DFT results

At the r2SCAN level, SrPd(PO₄)₂ (C2/c, No. 15) shows a ΔE(VB1–VB2) of 0.12 eV. According to r2SCAN, Pd6BP (P-31c) has a nearest-neighbour Pd–B distance of 2.09 angstrom and a nearest-neighbour Pd–P distance of 2.28 angstrom. At the r2SCAN level, Zr₅CuZn₄ (P4/mmm, No. 123) shows a Bader volume averaged over Zr sites of 16.7 Å³, a Bader volume averaged over Cu sites of 19.0 Å³ and a Bader volume averaged over Zn sites of 19.7 Å³. At the r2SCAN+U level, CuFeV₂O₇ (C2, No. 5) shows a largest sphere-integrated spin magnetisation of 3.94 μB. At the r2SCAN level, MgNi₄Sn₅ (C2/m, No. 12) shows a density of states at the Fermi energy including spin-orbit interaction of 0.36 per eV per atom. At the r2SCAN level, Ti₃NiIr₂GaAl₂ (Amm2, No. 38) shows an average Bader charge of Ti of 1.47 e, an average Bader charge of Ni of -2.35 e, an average Bader charge of Ir of -2.60 e, an average Bader charge of Ga of -0.08 e and an average Bader charge of Al of 1.61 e. At the r2SCAN level, CrW₃O₁₂ (P1, No. 1) shows an average Bader charge of Cr of 2.28 e, an average Bader charge of W of 3.15 e and an average Bader charge of O of -0.98 e. According to r2SCAN, Ta₂V₃Mo₃ (Immm, No. 71) (remark: metallic, and in good metals electrons carry most of the heat) has a B/G of 4.07, a v_l of 5.17 km/s, a shear sound velocity of 2.22 km/s, a Debye velocity of 2.51 km/s, a θ_Debye of 302 K and a theoretical minimum κ_L of 0.87 W m⁻¹ K⁻¹. According to HSE06, CuInHfTe₂Se (Cmcm, No. 63) has a calculated bandgap energy of 0.47 eV. At the r2SCAN level, Ru₂Al₉ (P2₁/c, No. 14) shows a reflectivity at 450 nm of 52 %, a reflectivity at 550 nm of 51 %, a reflectivity at 633 nm of 50 % and a reflectivity at 650 nm of 50 %. According to r2SCAN, Ca₂Pd₂Ga₃ (C2/m, No. 12) has an imaginary part of the interband dielectric function at 3 eV of 8.8 and an imaginary part of the interband dielectric function at 5 eV of 5.5. According to r2SCAN, Ir-193 Mossbauer data on Rh₅Ir (C2/m, No. 12) has a chemical isomer shift of Ir relative to iridium metal of 0.74 mm/s. At the r2SCAN level, ZrNi6Zn5 (P2/m) shows a bandwidth of hyperbolic dispersion of 0.00 eV and an interband ε_2 averaged over 800–2500 nm of 38. At the r2SCAN+rVV10 level, CrNbSe₄S (P2₁/m, No. 11) shows a Bader volume averaged over Cr sites of 10.2 Å³, a Bader volume averaged over Nb sites of 12.4 Å³, a Bader volume averaged over Se sites of 26.0 Å³ and a Bader volume averaged over S sites of 20.2 Å³. According to r2SCAN, Pt2ZnAl2 (P4/mbm) has a C_abs/V of a small sphere in water (400–700 nm) of 13 μm²/μm³ and a C_abs/V of a small sphere in water (700–1350 nm) of 5.4 μm²/μm³. At the r2SCAN level, Sc₂Nb₃Ge₃ (Amm2, No. 38) shows a plasma frequency of 2.01 eV, an rms Fermi velocity ⟨v_F²⟩^(1/2) of 2.55 ×10⁵ m/s, a product of resistivity and mean free path of 36.2 ×10⁻¹⁶ Ω m², a minimum plasma energy ħω_p of 1.40 eV, a maximum Drude plasma frequency of 2.73 eV and a ρλ product along the best axis of 23.0 ×10⁻¹⁶ Ω m².